an O vacancy in amorphous SnO2, mean over sites
functional: DD-PBE0
remark: a learned potential made the glass; leaves out levels buried in the valence band, so may be too shallow; some of its traps are shallow in r2SCAN, and may ionise in a larger cell
E_KS − E_CBM for the filled defect level, q = 0: -1.63 eV

V_O in amorphous Sn-Zn-O (Sn:Zn = 1:1 at. ratio), averaged over sites
functional: DD-PBE0
remark: a learned potential made the glass; leaves out levels buried in the valence band, so may be too shallow; some of its traps are shallow in r2SCAN, and may ionise in a larger cell
E_KS − E_CBM for the filled defect level, q = 0: -2.04 eV